DFT results

DFT-PBEsol run on CdZnO2 [P3m1], (11-20) surface, 6.8 Å film finished: avg. NN distance r_NN = 1.960 Å, geometric slab thickness excluding atomic radii = 5.408 Å, minimum distance between any two atoms = 1.860 Å